Simulation summary

* first transition state in the aqueous oxidation of the Ge-Sn bond of Ge(OH)3-SnH3 (a cluster model of GeSn) by peracetic acid, 3 further explicit waters, etchant at 1 mol/L, multistep oxidation; at this point: Ge-O forms: ωB97M-V/SMD//B3LYP-D4 (remark: a structure keeps a stray imaginary mode) Wiberg bond index (WBI) for the Ge-Sn bond to the departing group 0.85, intrinsic atomic orbital partial charge on the central germanium atom 1.24 e, partial charge on the leaving tin from intrinsic atomic orbital analysis 0.61 e, Ge-O Wiberg bond order (forming bond) 0.05
* the third intermediate in the aqueous oxidation of the Ge-Sn bond of GeF3-SnH3 (a cluster model of GeSn) by HO2⁻, 3 further explicit waters, etchant at 1 mol/L, multistep oxidation; at this point: adduct: ωB97M-V/SMD//B3LYP-D4 Wiberg bond index (WBI) for the Ge-Sn bond to the departing group 0.87, intrinsic atomic orbital partial charge on the central germanium atom 1.34 e, partial charge on the leaving tin from intrinsic atomic orbital analysis 0.54 e, bond order (Wiberg) of the new Ge–O linkage 0.67